Computed values

We ran HSE06 on a Rh_i center in diamond cubic elemental silicon [Fd-3m] (charge 0, spin 1/2, about C2v symmetry, nucleus: Si with 4 Si at 2.32 to 2.40 Å and 1 Rh at 2.41 Å, 2.41 Å from the atom with the most spin, mean of 2 alike) (remark: sensitive to the k-mesh; the isotropic part lacks core polarization) and found that its principal ²⁹Si hyperfine value (smallest in size) is 0.07 MHz, its principal ²⁹Si hyperfine value (middle in size) is 1.02 MHz and its principal ²⁹Si hyperfine value (largest in size) is -26.5 MHz.